Task: estimate the r²SCAN+rVV10 result for C10H10ClFN2OS in P-1, #2.
Answer: average Bader volume of F 16.5 Å^3

Task: estimate the r²SCAN+rVV10 result for AgSe4Y6 in Cmcm, #63.
Answer: average Bader volume of Ag 41.4 Å^3, average Bader volume of Y 18.5 Å^3 and average Bader volume of Se 31.0 Å^3

Task: estimate the r2SCAN result for Ba5In4Zn in P4/mmm, #123.
Answer: average Bader volume of Ba 31.4 Å^3, average Bader volume of Zn 38.5 Å^3 and average Bader volume of In 45.8 Å^3

Task: estimate the r2SCAN result for Ga5Rh6Sc in Cmmm, #65.
Answer: average Bader volume of Sc 9.1 Å^3, average Bader volume of Rh 16.9 Å^3 and average Bader volume of Ga 11.3 Å^3

Task: estimate the r2SCAN result for Ge4Ni15Ti in P4/mmm, #123.
Answer: average Bader volume of Ti 8.7 Å^3, average Bader volume of Ni 10.9 Å^3 and average Bader volume of Ge 12.4 Å^3

Q: What does r²SCAN+U give for Fe2MgMn2O16P4 in P1, #1?
A: The average Bader volume of Mg is 4.8 Å^3, the average Bader volume of Mn is 9.6 Å^3, the average Bader volume of Fe is 9.3 Å^3, the average Bader volume of P is 2.8 Å^3 and the average Bader volume of O is 14.9 Å^3.

Q: What does r²SCAN+rVV10 give for Ac3Br3Os in P2_1/m, #11?
A: The average Bader volume of Ac is 28.6 Å^3, the average Bader volume of Os is 37.0 Å^3 and the average Bader volume of Br is 41.9 Å^3.

Task: estimate the r2SCAN result for Ni5Sc4Zn in P4/mmm, #123.
Answer: average Bader volume of Sc 10.7 Å^3, average Bader volume of Ni 18.4 Å^3 and average Bader volume of Zn 12.7 Å^3

Task: estimate the r2SCAN result for Be3PdPt2 in P-3m1, #164.
Answer: average Bader volume of Pd 17.6 Å^3, average Bader volume of Pt 21.9 Å^3 and average Bader volume of Be 2.0 Å^3

Q: What does r2SCAN give for Al2CoFe2IrTi2 in P-4m2, #115?
A: The average Bader volume of Ti is 8.8 Å^3, the average Bader volume of Fe is 15.1 Å^3, the average Bader volume of Co is 17.5 Å^3, the average Bader volume of Ir is 24.2 Å^3 and the average Bader volume of Al is 5.5 Å^3.

Q: What does r2SCAN give for MnNb2Ni9 in P4/mmm, #123?
A: The average Bader volume of Nb is 12.1 Å^3, the average Bader volume of Mn is 10.4 Å^3 and the average Bader volume of Ni is 11.9 Å^3.

Q: What does r²SCAN+rVV10 give for BaBi2Mg2 in P-3m1, #164?
A: The average Bader volume of Ba is 30.0 Å^3, the average Bader volume of Mg is 8.7 Å^3 and the average Bader volume of Bi is 60.8 Å^3.

Task: estimate the r2SCAN result for H6K4Ra in Cmcm, #63.
Answer: average Bader volume of K 24.0 Å^3, average Bader volume of Ra 34.7 Å^3 and average Bader volume of H 20.0 Å^3

Task: estimate the r2SCAN result for CuPt2ScSr in I-4m2, #119.
Answer: average Bader volume of Sr 18.0 Å^3, average Bader volume of Sc 11.2 Å^3, average Bader volume of Pt 28.4 Å^3 and average Bader volume of Cu 16.8 Å^3

Task: estimate the r2SCAN result for SrAgSi in P-6m2.
Answer: average Bader volume of Sr 19.9 Å^3, average Bader volume of Ag 27.4 Å^3 and average Bader volume of Si 28.0 Å^3

Q: What does r2SCAN give for NiPd6Ta in I4/mmm, #139?
A: The average Bader volume of Ta is 12.3 Å^3, the average Bader volume of Ni is 11.4 Å^3 and the average Bader volume of Pd is 15.5 Å^3.

Q: What does r2SCAN give for In2Pt2Sr in C2/m, #12?
A: The average Bader volume of Sr is 19.4 Å^3, the average Bader volume of Pt is 26.4 Å^3 and the average Bader volume of In is 23.6 Å^3.

Task: estimate the r2SCAN result for Zr3Al in Pm-3n.
Answer: average Bader volume of Zr 19.9 Å^3 and average Bader volume of Al 25.4 Å^3

Q: What does r²SCAN+rVV10 give for MoTe4W in Cmm2, #35?
A: The average Bader volume of W is 16.9 Å^3, the average Bader volume of Mo is 16.0 Å^3 and the average Bader volume of Te is 31.2 Å^3.

Q: What does r²SCAN+rVV10 give for IrTe4V in Cm, #8?
A: The average Bader volume of Ir is 19.7 Å^3, the average Bader volume of V is 11.0 Å^3 and the average Bader volume of Te is 30.2 Å^3.

Task: estimate the r2SCAN result for La3Mg7Sn4 in C2/m, #12.
Answer: average Bader volume of La 27.1 Å^3, average Bader volume of Mg 12.4 Å^3 and average Bader volume of Sn 49.9 Å^3

Q: What does r²SCAN+rVV10 give for MnSe4V in C2/m, #12?
A: The average Bader volume of Mn is 10.2 Å^3, the average Bader volume of V is 9.9 Å^3 and the average Bader volume of Se is 26.1 Å^3.

Task: estimate the r2SCAN result for Ba2IrRh3Sb4 in P-4m2, #115.
Answer: average Bader volume of Ba 24.6 Å^3, average Bader volume of Rh 21.7 Å^3, average Bader volume of Ir 24.5 Å^3 and average Bader volume of Sb 23.3 Å^3

Task: estimate the r²SCAN+rVV10 result for Rb3La2SmS6 in C2/m.
Answer: average Bader volume of Rb 28.2 Å^3, average Bader volume of La 21.5 Å^3, average Bader volume of Sm 18.2 Å^3 and average Bader volume of S 34.9 Å^3

Q: What does r²SCAN+rVV10 give for C8H10Cd2N4O10S in P-1, #2?
A: The average Bader volume of Cd is 14.9 Å^3, the average Bader volume of C is 8.4 Å^3, the average Bader volume of O is 16.9 Å^3, the average Bader volume of N is 14.0 Å^3, the average Bader volume of H is 3.7 Å^3 and the average Bader volume of S is 3.5 Å^3.

Task: estimate the r2SCAN result for F4MgSn in P-1, #2.
Answer: average Bader volume of Mg 4.5 Å^3, average Bader volume of Sn 20.1 Å^3 and average Bader volume of F 13.9 Å^3

Task: estimate the r2SCAN result for BaF5IPb2 in P4/nmm, #129.
Answer: average Bader volume of Ba 23.1 Å^3, average Bader volume of Pb 22.8 Å^3, average Bader volume of I 45.6 Å^3 and average Bader volume of F 13.8 Å^3

Q: What does r²SCAN+U give for Mg2MnO6Sn in R3, #146?
A: The average Bader volume of Mg is 4.6 Å^3, the average Bader volume of Mn is 6.8 Å^3, the average Bader volume of Sn is 10.0 Å^3 and the average Bader volume of O is 12.8 Å^3.

Q: What does r²SCAN+rVV10 give for BCoY in P4/nmm, #129?
A: The average Bader volume of Y is 21.5 Å^3, the average Bader volume of Co is 11.1 Å^3 and the average Bader volume of B is 14.2 Å^3.

Task: estimate the r²SCAN+rVV10 result for CrNi2Te3 in P2_1/m, #11.
Answer: average Bader volume of Ni 13.0 Å^3, average Bader volume of Cr 11.6 Å^3 and average Bader volume of Te 31.6 Å^3

Q: What does r2SCAN give for CuPtTa in Imm2, #44?
A: The average Bader volume of Ta is 13.3 Å^3, the average Bader volume of Pt is 18.9 Å^3 and the average Bader volume of Cu is 12.1 Å^3.

Q: What does r²SCAN+rVV10 give for AsBa2Cu2Sb in P-6m2, #187?
A: The average Bader volume of Ba is 27.2 Å^3, the average Bader volume of Cu is 19.5 Å^3, the average Bader volume of Sb is 35.7 Å^3 and the average Bader volume of As is 31.3 Å^3.